1. BiSb3Se3Te3 (space group P1): DFT-LDA calculated max. energy gap near EF 0.260 eV, calculated HOMO-LUMO gap 0.260 eV
2. chalcopyrite AlCuS2: r²SCAN calculated max. energy gap near EF 2.258 eV, calculated HOMO-LUMO gap 2.258 eV [expt.: band gap 3.5 eV (chalcopyrite, direct)]
3. CuPt-ordered Ga2PAs (space group R3m), (11-20) surface, 7.8 Å film: GGA-PBE E_vac − E_VBM 5.15 eV
4. HfNbS4 (space group P2/m), free-standing 2D crystal, 1 layer: PBE+D3(BJ) E_form -1.27 eV per atom
5. Pb3S4Sn (space group P4/mmm), neutral S on the Sn site (S_{Sn}), 32-atom cell, from the pure elements: GGA-PBE energy of formation 2.96 eV
6. Al2GaInSe6 (space group R3), neutral H in an interstitial position (H_{i}), 30-atom cell, from the pure elements: MS2 (remark: doubtful: it includes the strain energy of another functional's geometry) energy of formation 1.36 eV
7. BiGeSb3Se7 (space group P3m1), neutral Se on the Sb site (Se_{Sb}) (site 3 of 3), 36-atom cell, from the pure elements: r²SCAN (remark: doubtful: it includes the strain energy of another functional's geometry) energy of formation 1.56 eV
8. HfS3SeTa (space group P3m1): DFT-LDA density of electronic states g(E) within roughly 0.4 eV on either side of the Fermi level 0.322 states/eV per atom